Simulation summary

Formula; Case; Theory; Remark; IR intensity per cell with the field normal to the surface [km/mol]
α-cristobalite SiO2(101) with a single-silanol density of 4.9 nm⁻²; "band of the bend of OH bonded to Si (mixed with the Si-O stretch of OH bonded to Si; motion of the slab's own bonds; one mode per cell) at the reacting site before the step O-H* + SiH2I2 → O-SiH2I* + HI, computational cell 1.6 nm² in area"; DFT-PBEsol; not checked against measurements; 11